## Pb₅STe₄ (I4/mmm, #139), (001) plane strained biaxially by -1%
AM05 results
average electron effective mass: 0.17 mₑ

## Hg2SSe (P63mc)
GGA-PBEsol results
remark: without LO-TO splitting
highest phonon wavenumber at q = 0 (without LO–TO splitting): 256 cm-1

## Au₂In₃Ni (P3m1, #156)
GGA-PBE results
average DOS within approximately ±0.2 eV of the Fermi level: 0.367 states/eV per atom

## N₄Nb₃Ta (Pmmm, #47)
rSCAN results
mean atomic volume: 10.7 Å3/atom

## InLiTe₂ (P4̄m2, #115)
GGA-PBE results
remark: without LO-TO splitting
highest phonon wavenumber at q = 0 (without LO–TO splitting): 316 cm-1

## CrHf₃N₆Ti₂ (Pm, #6)
LDA results
net magnetization: 0.14 μB per atom

## TiV3O8 (C2/m), +1.5% shear strain between [100] and [010]
MS2 results
average DOS within approximately ±0.4 eV of the Fermi level: 0.235 states/eV per atom
spin polarisation near the Fermi level: 98.66 %
largest local magnetic moment (spin contribution): 0.995 Bohr magnetons

## NiPtSi₄ (R3̄m, #166)
MACE-MPA-0 (machine-learned potential) results
mean atomic volume: 15.0 Å3/atom

## Ruddlesden-Popper Ba₂O₄Sn (I4/mmm, #139), (110) plane strained biaxially by +3%
BLYP results
total energy per atom referenced to zero strain: 17.26 meV per atom
avg. in-plane stress (+ = tension): 4.856 GPa

## CsMo₂O₈Sc (P3̄m1, #164), [11̄00] axis strained by +1%, remaining dimensions unchanged
GGA-PBE results
total energy per atom referenced to zero strain: 0.479 meV per atom
tension-positive uniaxial stress: 0.758 GPa

## O₆PbSrTi₂ (P4mm, #99), constrained to the BaSrTi₂O₆ lattice
GGA-PBE results
remark: doubtful
hole conductivity effective mass (directional harmonic mean): 1.596 mₑ

## YSc2InN4 (I-4m2)
GGA-PBE results
hole conductivity effective mass (directional harmonic mean): 0.406 mₑ